First-principles data

Crystal & Symmetry & System & Theory & Remark & Result \\
\hline
Cd5S4Te & I-4m2 & H_{i} defect & r2SCAN+rVV10 with HSE06 band edges & - & (1+/1−) defect level above the top of the valence band 1.19 eV; (1+/1−) defect level below the bottom of the conduction band 0.19 eV \\
zinc tantalum nitride (Zn2TaN3) & Cmc2_1 & V_{Ta} defect & DFT-HSE06 & further charges may be stable & (1+/0) defect level above the top of the valence band 2.33 eV; (1+/0) defect level below the bottom of the conduction band 1.17 eV; (0/1−) defect level above the top of the valence band 2.68 eV; (0/1−) defect level below the bottom of the conduction band 0.82 eV; (1−/3−) defect level above the top of the valence band 2.91 eV; (1−/3−) defect level below the bottom of the conduction band 0.58 eV \\
scandium aluminum nitride (ScAlN2) & Pmc2_1 & V_{Sc} defect & r2SCAN with HSE06 band edges & - & (3+/2+) defect level above the top of the valence band 0.86 eV; (3+/2+) defect level below the bottom of the conduction band 3.36 eV; (1−/2−) defect level above the top of the valence band 1.65 eV; (1−/2−) defect level below the bottom of the conduction band 2.57 eV; (2−/3−) defect level above the top of the valence band 2.07 eV; (2−/3−) defect level below the bottom of the conduction band 2.16 eV \\
LiC2O2 & C2/m & interstitial H & DFT-HSE06 & - & (1+/1−) defect level above the top of the valence band 2.03 eV; (1+/1−) defect level below the bottom of the conduction band 1.67 eV \\